DFT results

TaNbPt (P4/nmm) was studied in SevenNet-l3i5 (machine-learned potential), where its E_f equals -0.4 eV/atom.
Within PBEsol, Rh3PtCu4 (P2/m) (at p = 12 GPa) is found to have an electronic DOS in a window of about ±0.2 eV centered on the Fermi energy of 0.829 states/eV per atom.
AgCuHgSnSe4 (Ama2) was studied in SevenNet-0 (machine-learned potential), where its polycrystalline shear wave velocity equals 1.011 km s⁻¹ and its Debye temperature from elastic constants equals 113.5 K.
Within PET-OMat-S (machine-learned potential), TiFeNi2 (I4/mmm) is found to have an E_f of -0.3 eV/atom.
Experimentally, Yb2O2S (La2O3 type, P-3m1) at ambient pressure has a = 3.723, c = 6.503 Å. Experimentally, Yb2O2S (P-3m1) at ambient pressure has a density of 8.69 g/cm³ (X-ray). Yb2O2S (P-3m1) (at p = 12 GPa) was studied in HSE06, where its lattice parameter a equals 3.607 Å, its unit-cell edge length c equals 6.289 Å, its mass density equals 9.611 g/cm³, its average distance from each atom to its closest neighbor equals 2.271 Å, its shortest S nearest-neighbour distance equals 2.732 Å and its longest S bond length in the first coordination shell equals 2.732 Å.
Within PBEsol, Cs6OSe2 (P-3m1) (at p = 0.5 GPa) is found to have an optical transition energy (median) of 5.139 eV.
Ru2NiAl3 (P4/mmm) was studied in HSE12, where its computed electronic band gap equals 0.0 eV.
Within PBE0, ferroelectric thiourea (CH4N2S) is found to have a computed electronic band gap of 5.3 eV.